Calculated properties

When K2NaTiOF5 (space group I4mm) is calculated with DFT (PBEsol), the volume per atom is 14 Å³ per atom.
We ran DFT (PBEsol) on AgZnAs (space group P6_3mc) and found that its volume per atom is 20 Å³ per atom.
We ran mBEEF on CI3F (space group Pnma) (remark: doubtful: it includes the strain energy of another functional's geometry) and found that its E_form is -0.2 eV/atom.
We ran r2SCAN meta-GGA on Cs2Ag2HfS4 (space group C222) (on the lattice of Cs2Na2HfS4) and found that its directional harmonic mean hole mass ⟨1/mh*⟩⁻¹ is 1.073 m₀.